Simulation summary

| Crystal | Symmetry | System | Functional | Remark | Density of states within about 0.4 eV of the Fermi energy [states/eV per atom] | Total spin moment per cell [μ_B] | Maximum atom-resolved spin moment [μ_B] |
|---|---|---|---|---|---|---|---|
| NiTi₂ | Fm3̄m, no. 225 | neutral Bᵢ center, 24-atom cell | DFT-PBEsol | doubtful | 1.370 | 5.474 | 0.454 |